Computed values

With LAK on r2SCAN geometries, we obtain for an O atom (bonded to 1 In and 3 Zn; 3.22 Å from the defect) at an O vacancy holding one H (charge -1; as H on metal; the missing O was bonded to 2 In, 1 Ga and 1 Zn; nearest metals Zn at 1.9 Å, In at 2.3 Å, In at 2.3 Å, Ga at 2.5 Å and In at 3.4 Å) in amorphous mixed oxide of indium, gallium and zinc in the atomic proportions 1:2:1 (remark: such values missed their lab check; a learned potential made the glass; it may ionize in a larger cell; metals trap two of the electrons, and in HSE06 such forms are almost never as stable as charge +1) a quadrupole coupling C_Q of ¹⁷O of 1.99 MHz.